Computed values

t-Hf0.5Zr0.5O2 (space group P42/nmc) co-doped with 6.25% Ga and 6.25% Sc on cation sites plus 3.12% compensating V_O per O site, cell and ions relaxed to zero stress, single Hf14Zr14Ga2Sc2O62 SQS cell / HSE06 (remark: not checked against measurements) / mean electronic dielectric constant 4.51
t-phase HfO2 (P42/nmc) with 9.38% Sr (cation-site basis) and 4.69% compensating O vacancies (O-site basis), cell and ions relaxed to zero stress, single Hf29Sr3O61 SQS cell / r²SCAN+rVV10 (remark: not checked against measurements; the tetragonal cell is distorted, and is tetragonal only on average) / mean electronic dielectric constant 4.58
m-phase ZrO2 (P21/c) containing lutetium at 6.25% and niobium at 6.25% of all cations, cell and ions relaxed to zero stress, single Zr28Lu2Nb2O64 SQS cell / HSE06 (remark: not checked against measurements) / mean electronic dielectric constant 4.55
polar orthorhombic (Pca21) HfO2 with Er on 12.5% of the cation sites and compensating vacancies on 3.12% of the O sites, stress-free, one quasi-random Hf28Er4O62 cell / r²SCAN+rVV10 (remark: not checked against measurements) / mean electronic dielectric constant 4.60